Computed values

H3 Li1 O5 Se1 (Cc, No. 9) | DFT (r2SCAN) | formation energy: -1.1 eV/atom
Nd3ThN4 (Pm-3m) | PBEsol, at 300 K with vibrations | V(300 K) from PBEsol including phonons: 16.84 Å³ per atom
Ba1 Ge3 Te4 (R-3m, No. 166) | r2SCAN+rVV10 with independent particles and HSE06's gap | independent-particle electronic dielectric constant: 22.73 | spread in the absorption edge across light polarizations: 0.30 eV | theoretical maximum solar cell efficiency for a film 30 nm thick: 22.7 % | optical absorption coefficient α at 589 nm: 63.90 per μm
Sr2BiVO6 (Cmc21), temperature: 300 | Boltzmann equation in PET-MAD, on a structure that the potential relaxed and DFT didn't | κC/(κP + κC) at 300 K (phonon BTE, ML potential): 17 % | τ_4ph⁻¹/τ_tot⁻¹ for heat-carrying phonons at T = 300 K (machine-learned potential, Boltzmann equation): 12 % | phonon MFP at 50% of cumulative κL at 300 K from the Boltzmann transport equation with an MLIP: 15.7 nm
Sr2BiSbO6 (P21/c) | DFT (r2SCAN) | electronic dielectric constant: 4.63 | lowest optical phonon frequency: 62 cm⁻¹ | wavenumber of the highest vibrational mode at the Brillouin zone center with TO–LO splitting: 668 cm⁻¹
CsKPdC2 (P3m1) | hybrid DFT (HSE06) | calculated Eg: 2.5 eV
Li-Pt-Ga compound Li2PtGa (F-43m, No. 216) | DFT-PBEsol | ρ(300 K): 8 μΩ-cm
PbAl2S4 (I4) | r2SCAN+rVV10 | orientation-averaged dn/dp: 40.11 10⁻³ per GPa | maximum stress-optic coefficient: 31.37 per TPa | maximum acousto-optical figure of merit n⁶p²/(ρv³) for longitudinal sound waves: 75.4 10⁻¹⁵ s³/kg